crystal	symmetry	case	method	remark	result	experimental value
ZnMgO2	P3m1	P3m1 ordering, 50% unlike pairs	optB88-vdW	-	energy relative to the P3m1 order with 33% unlike pairs -2.207 meV/atom	-
alpha-quartz GeO2	P3221	-	HSE06	-	calculated band gap 5.3 eV	band gap = 6.6 eV (hexagonal, quartz type)
Ti3MoSe8	P-6m2	-	GFN1-xTB (tight binding)	doubtful: it relaxed to a cell whose proportions differ from the given one's by over 8%; without LO-TO splitting	top optical phonon 276 cm-1	-
HfSSe	P2/m	+3% biaxial strain in the (100) plane, other dimensions held	PBE+D3(BJ)	without LO-TO splitting	top optical phonon 298 cm-1	-